DFT results

r2SCAN + harmonic transition-state theory gives helium diffusing interstitially in Ti2AlC (space group P63/mmc, No. 194) (in the slowest direction, along [001]) (remark: not checked against measurements) a base-10 logarithm of the diffusivity D (m²/s) at 100 °C of -60.2, a base-10 logarithm of the diffusivity D (m²/s) at 400 °C of -36.0, a base-10 logarithm of the diffusivity D (m²/s) at 800 °C of -24.8, an apparent activation energy of the diffusion coefficient at 400 °C of 4.02 eV and a log10 D0 (D0 in m²/s, T = 400 °C) of -5.9.
RPBE + harmonic transition-state theory on rescaled r2SCAN geometries and vibrations predicts that one argon atom introduced into the amorphous Ta2N structure (mean over cells, no tunneling) (remark: not checked against measurements; the glass itself settled at a site, which makes this unsure; the chain of hops may not join up in DFT; mostly host atoms move at a saddle, so the prefactor is poor; a most stable site has a host atom moved to another place, and a lower one may have been missed; leaves out a cell with no converged saddle; for H in metallic glasses such barriers are mostly above the measured ones; a learned potential made the glass; may be off by several orders of magnitude) has a decimal logarithm of diffusivity D in m²·s⁻¹ at T = 25 °C of -92.2, a decimal logarithm of diffusivity D in m²·s⁻¹ at T = 100 °C of -75.1 and a decimal logarithm of diffusivity D in m²·s⁻¹ at T = 400 °C of -44.8.